{"compound": "the reaction HCl* → Cl* + H* on Si-terminated Mo3Si(110) precovered with 11.8 O per nm²", "system": "1.35 nm² cell", "method": "harmonic transition-state theory on RPBE//rev-vdW-DF2", "remark": "the surface itself rearranges; an adsorbed state may be short-lived; the layer has a lower arrangement that the search missed", "log10(kf/s⁻¹) at 200 °C": 6.7, "log10(kf/s⁻¹) at 300 °C": 7.8, "log10(kf/s⁻¹) at 400 °C": 8.5}
{"compound": "H-transfer step from adsorbed CH2N(CH2)CH2 to the Pt(111) surface, CH2N(CH2)CH2* → CH2N(CH)CH2* + H*", "method": "harmonic transition-state theory on optB88-vdW//rev-vdW-DF2", "remark": "the same calculation in rev-vdW-DF2 missed its lab check on barriers", "log10(kf/s⁻¹) at 200 °C": -3.6, "log10(kf/s⁻¹) at 300 °C": -0.6, "log10(kf/s⁻¹) at 400 °C": 1.4, "lg(k_rev/s⁻¹) at 300 °C, site-normalised, unit coverages": 6.7}
{"compound": "reaction NbBr5* → NbBr4* + Br* on Si-terminated NbSi2(10-12) precovered with 6.5 CH3 per nm²", "system": "1.53 nm² cell", "method": "harmonic transition-state theory on rev-vdW-DF2", "remark": "this method missed its lab check on clean surfaces' barriers; the surface itself rearranges; includes a transfer of charge that depends on the cell, and is probably overstated; it may split as it lands; the barrier may be far too high, as the path may not begin at the reactant's lowest pose; the layer rearranges into a higher form than its reference, and a lower one may exist; may include a further rebuilding of the surface; only an estimate, as no saddle converged; may be too fast, as any rise to the separated fragments isn't counted", "log10(kf/s⁻¹) at 200 °C": 0.9, "log10(kf/s⁻¹) at 300 °C": 2.5, "log10(kf/s⁻¹) at 400 °C": 3.6}
{"compound": "the reaction SiH3CH3* → CH3* + SiH3* on Si-terminated C54-TiSi2(111) precovered with 3.7 N(CH3)2 per nm²", "system": "1.36 nm² cell", "method": "harmonic transition-state theory on rev-vdW-DF2", "remark": "this method missed its lab check on clean surfaces' barriers; the layer rearranges into a higher form than its reference, and a lower one may exist", "log10(kf/s⁻¹) at 200 °C": -9.0, "log10(kf/s⁻¹) at 300 °C": -5.7, "log10(kf/s⁻¹) at 400 °C": -3.3, "lg(k_rev/s⁻¹) at 300 °C, site-normalised, unit coverages": -0.1, "log10 of the reactive sticking coefficient at 300 °C, neglecting site blocking by the layer": -18.3}
{"compound": "RuF5* → RuF4* + F* on Ru(0001) precovered with 11.8 H/nm²", "system": "1.02 nm² cell", "method": "harmonic transition-state theory on RPBE//rev-vdW-DF2", "remark": "may be too fast, as any rise to the separated fragments isn't counted", "log10(kf/s⁻¹) at 200 °C": 10.6, "log10(kf/s⁻¹) at 300 °C": 11.1, "log10(kf/s⁻¹) at 400 °C": 11.5, "log10 of the reactive sticking coefficient at 300 °C, neglecting site blocking by the layer": 0.0}
{"compound": "the reaction Mo(PhMe)2* → Mo(PhMe)* + PhMe* on Mo(110) precovered with 9.1 O per nm²", "system": "1.75 nm² cell", "method": "harmonic transition-state theory on optB88-vdW//rev-vdW-DF2", "remark": "the same calculation in rev-vdW-DF2 missed its lab check on clean surfaces' barriers; includes a transfer of charge that depends on the cell, and is probably overstated; the barrier may be too high, as the path starts above the reactants' lowest state; the path may rise further; only an estimate, as no saddle converged; may be too fast, as any rise to the separated fragments isn't counted", "log10(kf/s⁻¹) at 200 °C": -7.3, "log10(kf/s⁻¹) at 300 °C": -4.0, "log10(kf/s⁻¹) at 400 °C": -1.6}
{"compound": "reaction cyclo[C(CC)CCCHCH]* → CHCHC(CC)CC* on Al/Ru-terminated RuAl(110)", "method": "harmonic transition-state theory on r2SCAN+rVV10//rev-vdW-DF2", "remark": "the same calculation in rev-vdW-DF2 missed its lab check on barriers; the slab's lower magnetic state isn't used", "log10(kf/s⁻¹) at 200 °C": -3.4, "log10(kf/s⁻¹) at 300 °C": -0.5, "log10(kf/s⁻¹) at 400 °C": 1.6, "log10 kr (s⁻¹) for the reverse reaction at 300 °C": 5.3}
{"compound": "reaction Co(acac)2* → Co(CH3C(O)CHC(CH2)O)(acac)* + H* on Co/Si-terminated CoSi(100) precovered with 2.6 N(CH3)2 per nm²", "system": "1.56 nm² cell, acac: acetylacetonate", "method": "harmonic transition-state theory on optB88-vdW//rev-vdW-DF2", "remark": "the same calculation in rev-vdW-DF2 missed its lab check on clean surfaces' barriers; may be too fast, as any rise to the separated fragments isn't counted", "log10(kf/s⁻¹) at 200 °C": 3.1, "log10(kf/s⁻¹) at 300 °C": 4.6, "log10(kf/s⁻¹) at 400 °C": 5.6, "log10 of the reactive sticking coefficient at 300 °C, neglecting site blocking by the layer": -1.7}
{"compound": "cleavage of CH3CCH3* into CH3CCH2* and H* on the Al/Cu-terminated (101) surface of θ-phase CuAl2", "method": "harmonic transition-state theory on optB88-vdW//rev-vdW-DF2", "remark": "the same calculation in rev-vdW-DF2 missed its lab check on barriers", "log10(kf/s⁻¹) at 200 °C": 3.0, "log10(kf/s⁻¹) at 300 °C": 4.7, "log10(kf/s⁻¹) at 400 °C": 5.9, "lg(k_rev/s⁻¹) at 300 °C, site-normalised, unit coverages": 3.1}
{"compound": "the reaction H2* + I* → HI* + H* on Hf/N-terminated HfN(100)", "method": "harmonic transition-state theory on rev-vdW-DF2", "remark": "this method missed its lab check on barriers; freeing the products takes more than this barrier; the path's real top is probably higher; only an estimate, as no saddle converged; a reactant or product has no intact minimum", "log10 of the forward rate constant in s⁻¹ at 200 °C, per site at unit coverages": -8.4, "log10 of the forward rate constant in s⁻¹ at 300 °C, per site at unit coverages": -4.9, "log10 of the forward rate constant in s⁻¹ at 400 °C, per site at unit coverages": -2.4}
{"compound": "*Co(CO)3(NO) → *Co(CO)3 + *NO on CoAl(110) (Al/Co-terminated, Co precoverage 17.6 nm⁻²)", "system": "0.91 nm² cell", "method": "harmonic transition-state theory on RPBE//rev-vdW-DF2", "remark": "may include the slab's own magnetism; it may split as it lands; no saddle was found on the path; may be too fast, as any rise to the separated fragments isn't counted", "log10(kf/s⁻¹) at 200 °C": 5.9, "log10(kf/s⁻¹) at 300 °C": 7.4, "log10(kf/s⁻¹) at 400 °C": 8.5}
{"compound": "elementary step CCHCHCC* → CHCHC* + C2* on the Al-terminated D0₂₃-ZrAl3(110) slab", "method": "harmonic transition-state theory on optB88-vdW//rev-vdW-DF2", "remark": "the same calculation in rev-vdW-DF2 missed its lab check on barriers", "log10(kf/s⁻¹) at 200 °C": -3.0, "log10(kf/s⁻¹) at 300 °C": -0.3, "log10(kf/s⁻¹) at 400 °C": 1.6, "lg(k_rev/s⁻¹) at 300 °C, site-normalised, unit coverages": 3.5}
{"compound": "surface reaction cyclo[CH(SiCl3)CHCHCHCH]* -> cyclo[CH(SiCl2)CHCHCHCH]* + Cl* on Si-terminated ZrSi2(021) (cell setting with c < a < b)", "method": "harmonic transition-state theory on r2SCAN+rVV10//rev-vdW-DF2", "remark": "the same calculation in rev-vdW-DF2 missed its lab check on barriers; DFT didn't follow the whole path", "log10(kf/s⁻¹) at 200 °C": -2.5, "log10(kf/s⁻¹) at 300 °C": 0.1, "log10(kf/s⁻¹) at 400 °C": 1.9, "lg(k_rev/s⁻¹) at 300 °C, site-normalised, unit coverages": -7.2, "log10 of the probability of reaction per surface impingement from the gas at 300 °C": -4.7}
{"compound": "dissociation of adsorbed SiHI3 into adsorbed SiHI2 and adsorbed I on Ni-terminated δ-Ni2Si(100), axes ordered b < a < c, at a PF3 precoverage of 2.9 nm⁻²", "system": "1.05 nm² cell", "method": "harmonic transition-state theory on rev-vdW-DF2", "remark": "this method missed its lab check on clean surfaces' barriers; the layer rearranges into a higher form than its reference, and a lower one may exist; an adsorbate has partly split; an adsorbed state may be short-lived", "log10(kf/s⁻¹) at 200 °C": 9.4, "log10(kf/s⁻¹) at 300 °C": 10.0, "log10(kf/s⁻¹) at 400 °C": 10.3}
{"compound": "surface reaction Ni(CH2CHCH2)(CH2CHCH)(a) → Ni(CH2CHCH2)(a) + CH2CHCH(a) on NiSi(010) terminated by both Ni and Si atoms (cell with b < a < c)", "method": "harmonic transition-state theory on rev-vdW-DF2", "remark": "this method missed its lab check on barriers", "log10(kf/s⁻¹) at 200 °C": 6.8, "log10(kf/s⁻¹) at 300 °C": 7.9, "log10(kf/s⁻¹) at 400 °C": 8.6, "lg(k_rev/s⁻¹) at 300 °C, site-normalised, unit coverages": 0.2}
{"compound": "dissociation of CH3CHCHC* into CH2CHCHC* and H* on the Si-terminated HfSi(210) surface (lattice parameters b < c < a)", "method": "harmonic transition-state theory on r2SCAN+rVV10//rev-vdW-DF2", "remark": "the same calculation in rev-vdW-DF2 missed its lab check on barriers", "log10(kf/s⁻¹) at 200 °C": 3.7, "log10(kf/s⁻¹) at 300 °C": 5.2, "log10(kf/s⁻¹) at 400 °C": 6.3, "lg(k_rev/s⁻¹) at 300 °C, site-normalised, unit coverages": 7.7}